[DFT (PBEsol)] LiCaAgAl (F4̄3m): lattice constant a = 6.751 Å, density = 3.926 g/cm³, mean distance to the nearest neighbour = 2.923 Å
[DFT (PBEsol)] Ba₂LaTaO₆ (Pmm2), under 4 GPa pressure: volume = 16.6 Å³ per atom
[PET-OMAD-S (machine-learned potential)] GaSe, sheet, uniaxially strained by +1% along a shortest lattice vector: energy relative to the unstrained cell = 0.575 meV/atom, uniaxial stress, positive in tension = 0.614 N/m
[DFT (PBEsol)] SnCSi₂O₈ (Imm2): formation energy = -1.81 eV per atom
[PET-OMat-S (machine-learned potential)] TaNbCrC₃ (Imm2): formation energy = -0.29 eV per atom
[GLLB-SC] KInBrI (R3m), under 1.5 GPa pressure: hole mass (harmonic mean over directions) = 1.207 m_e
[DFT-LDA] Li₂Cd₂NSb (R3m): density of states within about 0.2 eV of the Fermi level = 0.201 states/eV per atom
[DFT (PBEsol)] α-BeSO₄, uniaxially strained by -2% along [110] (remark: without LO-TO splitting): highest zone-center phonon frequency = 1095 cm⁻¹
[DFT (PBE)] CuInAl₄S₈ (R3m), (112̄0) biaxial strain, ε = -1.5%: strain normal to the (11-20) plane = 1.127 %
[MACE-MPA-0 (machine-learned potential)] Fe3PdPt3Ni5 (Pmmm): shear modulus (Hill average) = 87.80 GPa, Young's modulus (Hill average) = 231.1 GPa, Poisson's ratio (Hill average) = 0.316, longitudinal speed of sound in a polycrystal = 5.150 km/s, transverse speed of sound in a polycrystal = 2.672 km/s, elastic Debye temperature = 379.0 K
[DFT (PBEsol)] Sr₂HfSnO₆ (P4/mmm), under 2.5 GPa pressure: lattice constant a = 4.070 Å, lattice constant c = 8.082 Å, density = 7.052 g/cm³, mean distance to the nearest neighbour = 2.191 Å, shortest distance from Sr to its first shell of neighbours = 2.854 Å, longest distance from Sr to its first shell of neighbours = 2.881 Å
[DFT (PBE)] Mn₂AlP (P2₁): volume = 11.9 Å³ per atom